Task: estimate the WC result for ZrNb3AlN5 in Imm2 (remark: doubtful: it includes the strain energy of another functional's geometry).
Answer: ΔE_f -1.50 eV atom⁻¹

Q: What does MS-PBEl give for BaLaAlO4 in I4mm (remark: doubtful: it includes the strain energy of another functional's geometry)?
A: The ΔE_f is -3.05 eV atom⁻¹.

Q: What does RPA@r2SCAN give for Ti3TaZn2C2 in P3m1?
A: The ΔE_f is -0.54 eV atom⁻¹.

Task: estimate the MACE-MPA-0 (machine-learned potential) result for SnSi8C in R3m.
Answer: ΔE_f 0.25 eV atom⁻¹

Q: What does SevenNet-l3i5 (machine-learned potential) give for BaRhCoSn2 in P4/nmm?
A: The ΔE_f is -0.38 eV atom⁻¹.

Task: estimate the LAK result for AgZnTaO4 in I-4 (remark: doubtful: it includes the strain energy of another functional's geometry).
Answer: ΔE_f -2.11 eV atom⁻¹

Q: What does LDA give for Nb6AlGa in Pm-3 (remark: doubtful: it includes the strain energy of another functional's geometry)?
A: The ΔE_f is -0.18 eV atom⁻¹.

Q: What does HSE06 give for Y5Zr3N8 in R-3m?
A: The ΔE_f is -1.86 eV atom⁻¹.